HfMn4P2 in P42/mnm, (001) face, d_slab = 9.0 Å | r2SCAN meta-GGA | average DOS within approximately ±0.2 eV of the Fermi level 0.736 states/eV per atom
KRuPb2O6 in P21/c, (010) face, d_slab = 12.5 Å | r2SCAN meta-GGA | average DOS within approximately ±0.2 eV of the Fermi level 0.149 states/eV per atom | spin polarisation in the vicinity of the Fermi level -2.18 % | largest on-site spin moment 1.287 μB
Y6Al2O in Fm-3m, (111) surface, 5.5 Å film | HSE06 hybrid DFT | average DOS within approximately ±0.2 eV of the Fermi level 0.961 states/eV per atom
NbWMo2 in F-43m, (110) face, d_slab = 9.0 Å | HISS (remark: doubtful) | average DOS within approximately ±0.2 eV of the Fermi level 0.518 states/eV per atom
Ca2Ag, (10-10) slab, ca. 7 Å thick | r2SCAN meta-GGA | average DOS within approximately ±0.2 eV of the Fermi level 0.842 states/eV per atom
Sr2Pt2In in C2/c | HSE06 hybrid DFT | average DOS within approximately ±0.2 eV of the Fermi level 0.297 states/eV per atom
ε1-copper germanide, (001) face, d_slab = 4.5 Å | DFT (PBEsol) (remark: doubtful) | average DOS within approximately ±0.2 eV of the Fermi level 0.349 states/eV per atom
Rh5Ni in P4/mmm | HSE06 hybrid DFT | average DOS within approximately ±0.2 eV of the Fermi level 0.860 states/eV per atom
ordered InAs0.6Sb0.4 in C2/m, (001) face, d_slab = 13.1 Å | DFT (PBEsol) | average DOS within approximately ±0.2 eV of the Fermi level 0.451 states/eV per atom
Ag3CuAl3 in I4mm, (110) surface, 4.2 Å film | HSE06 hybrid DFT (remark: doubtful) | average DOS within approximately ±0.2 eV of the Fermi level 0.241 states/eV per atom
Pd2AgGa, (110) slab, about 8 Å thick, with cadmium in place of the outermost silver | BEEF-vdW | average DOS within approximately ±0.2 eV of the Fermi level 0.368 states/eV per atom
Zr4SnC2Sb in P-6m2, (11-20) surface, 8.4 Å film | r2SCAN meta-GGA | average DOS within approximately ±0.2 eV of the Fermi level 0.421 states/eV per atom
PdNi2 in P-3m1, (0001) surface, 12.4 Å film | r2SCAN meta-GGA | average DOS within approximately ±0.2 eV of the Fermi level 1.012 states/eV per atom | spin polarisation in the vicinity of the Fermi level -65.01 % | largest on-site spin moment 0.982 μB
Ir2CoAl4 in R-3m, (0001) face, d_slab = 13.3 Å | HSE06 hybrid DFT | average DOS within approximately ±0.2 eV of the Fermi level 0.438 states/eV per atom
Mn2Co2SiGe in P-6m2, (11-20) face, d_slab = 4.0 Å | r2SCAN meta-GGA | average DOS within approximately ±0.2 eV of the Fermi level 0.747 states/eV per atom | spin polarisation in the vicinity of the Fermi level -28.16 % | largest on-site spin moment 3.361 μB
Hf2TiCrN4 in I-4m2, (100) face, d_slab = 6.6 Å | DFT (PBEsol) | average DOS within approximately ±0.2 eV of the Fermi level 0.391 states/eV per atom | largest on-site spin moment 2.561 μB
ZrCoSi3 in Cmmm, (100) surface, 3.8 Å film | HSE06 hybrid DFT | average DOS within approximately ±0.2 eV of the Fermi level 0.137 states/eV per atom | spin polarisation in the vicinity of the Fermi level 19.07 % | largest on-site spin moment 1.894 μB
Ti4AuC2Sb in P-6m2, (11-20) surface, 7.8 Å film | HSE06 hybrid DFT | average DOS within approximately ±0.2 eV of the Fermi level 0.374 states/eV per atom
Mg6Y2Zr in P6/mmm, (11-20) face, d_slab = 8.9 Å | HSE12s | average DOS within approximately ±0.2 eV of the Fermi level 1.053 states/eV per atom
Sc6IrSb2 in P-62m, (10-10) surface, 19.8 Å film | rMS-RPBEl | average DOS within approximately ±0.2 eV of the Fermi level 1.074 states/eV per atom
BaLaAu4 in I-4m2 | r2SCAN meta-GGA | average DOS within approximately ±0.2 eV of the Fermi level 0.518 states/eV per atom
Ta3W3Mo2 in Immm, (010) face, d_slab = 11.3 Å | r2SCAN meta-GGA | average DOS within approximately ±0.2 eV of the Fermi level 0.603 states/eV per atom
AgPSe in Pnma, (100) surface, 6.1 Å film | r2SCAN meta-GGA | average DOS within approximately ±0.2 eV of the Fermi level 0.166 states/eV per atom
Hf5NbFe4 in P4/mmm, (110) face, d_slab = 4.4 Å | HSE06 hybrid DFT (remark: doubtful) | average DOS within approximately ±0.2 eV of the Fermi level 0.663 states/eV per atom
Y3Cu2Zn4 in C2/m, (001) surface, 7.6 Å film | DFT (PBEsol) | average DOS within approximately ±0.2 eV of the Fermi level 0.958 states/eV per atom
Ru2Co3, (100) slab, ~11 Å thick ({211} of the parent cubic lattice), outermost Ru replaced by Fe | HSE06 hybrid DFT | average DOS within approximately ±0.2 eV of the Fermi level 0.378 states/eV per atom | spin polarisation in the vicinity of the Fermi level -21.59 % | largest on-site spin moment 3.315 μB
NiAg2Al5 in R3m, (11-20) surface, 4.3 Å film | HSE12 (remark: doubtful: the cells may differ in a second way, such as a distortion that only some of them made, so their differences needn't come from the stated change) | average DOS within approximately ±0.2 eV of the Fermi level 0.242 states/eV per atom
GaO, (110) film, about 9 Å thick, with In for the outermost Ga | DFT-LDA (remark: doubtful: a missing or small moment may come from starting with too little spin, or none) | average DOS within approximately ±0.2 eV of the Fermi level 0.348 states/eV per atom
LaCoGe3 in I4mm, (100) surface, 4.3 Å film | r2SCAN meta-GGA | average DOS within approximately ±0.2 eV of the Fermi level 0.917 states/eV per atom
FePd2Au in P4/mmm | PBEsol+SOC | average DOS within approximately ±0.2 eV of the Fermi level 0.694 states/eV per atom | largest on-site spin moment 3.010 μB | maximum absolute site-resolved orbital moment m_orb 0.065 μB
Sr3Zn2Sn4 in C2/m, (110) surface, 8.7 Å film | DFT (PBEsol) | average DOS within approximately ±0.2 eV of the Fermi level 0.511 states/eV per atom
BaYPt2 in P4/mmm | HSE12 | average DOS within approximately ±0.2 eV of the Fermi level 0.345 states/eV per atom | mean Fermi velocity ⟨v_F⟩ 8.320 10⁵ m/s